DFT-PBEsol run on N-doped Σ13 (320)[001] symmetric tilt GB in fcc Cu, solute coverage of 1.45 nm⁻² (remark: the same calculation in r2SCAN missed its lab check) finished: solute segregation energy from its most stable site in bulk Cu to the most favourable segregation site (negative for exothermic segregation) = -0.79 eV